Calculated properties

Crystal & Symmetry & Method & Incompressibility [GPa] \\
\hline
Ba2WInO6 & Fm-3m & DFT-PBEsol & 160 \\